Calculated properties

Calculations on SnAu2InBi [#156] with DFT-r2SCAN yield a formation energy of -0.03 eV per atom.